Simulation summary

Task: estimate the DFT-PBEsol result for monoclinic VNi5 [C2/m] (+0.5% uniaxial strain along [001]) (remark: without LO-TO splitting).
Answer: maximum zone-center phonon frequency (no LO-TO splitting) 284 1/cm

Q: What does DFT-HSE06 give for AgCu2Ga [P4/mmm] (remark: doubtful: it relaxed to a cell whose proportions differ from the given one's by over 8%; without LO-TO splitting)?
A: The maximum zone-center phonon frequency (no LO-TO splitting) is 203 1/cm.

Task: estimate the DFT-PBEsol result for monoclinic Ca4Pd4ZnAg [C2/m] (remark: without LO-TO splitting).
Answer: maximum zone-center phonon frequency (no LO-TO splitting) 227 1/cm

Q: What does DFT-HSE06 give for rhombohedral Zn2ScIn3O8 [R-3m] (remark: without LO-TO splitting)?
A: The maximum zone-center phonon frequency (no LO-TO splitting) is 615 1/cm.

Task: estimate the PET-MAD-S 1.6+D3(BJ) (machine-learned potential) result for Rb4AlGa3Si2Ge2 [Imm2] (+1.6% uniaxial strain along [001]) (remark: without LO-TO splitting).
Answer: maximum zone-center phonon frequency (no LO-TO splitting) 435 1/cm

Task: estimate the DFT-PBEsol result for tetragonal Mg3Zn3S4Se2 [P4mm] (remark: without LO-TO splitting).
Answer: maximum zone-center phonon frequency (no LO-TO splitting) 338 1/cm

Q: What does PET-OMAD-S (machine-learned potential) give for rhombohedral Ga5PAsSb3 [R3m] (remark: without LO-TO splitting)?
A: The maximum zone-center phonon frequency (no LO-TO splitting) is 339 1/cm.

Task: estimate the DFT-PBEsol result for Au2ZnSiS4 [Pmn21] (remark: without LO-TO splitting).
Answer: maximum zone-center phonon frequency (no LO-TO splitting) 514 1/cm

Task: estimate the DFT-r2SCAN result for rhombohedral KNaBa2Br6 [R3] (-0.75% biaxial strain in the (0001) plane) (remark: without LO-TO splitting).
Answer: maximum zone-center phonon frequency (no LO-TO splitting) 138 1/cm

Task: estimate the DFT-PBEsol result for trigonal Ti3NbGa2N2 [P3m1] (remark: without LO-TO splitting).
Answer: maximum zone-center phonon frequency (no LO-TO splitting) 607 1/cm

Q: What does PET-OMat-S (machine-learned potential) give for tetragonal MgAg2SnS4 [P-42m] (-1% biaxial strain in the (001) plane) (remark: without LO-TO splitting)?
A: The maximum zone-center phonon frequency (no LO-TO splitting) is 333 1/cm.

Q: What does SOGGA give for Zn2HgSe2Te [Cm] (+2.25% shear strain between [100] and [010]) (remark: without LO-TO splitting)?
A: The maximum zone-center phonon frequency (no LO-TO splitting) is 212 1/cm.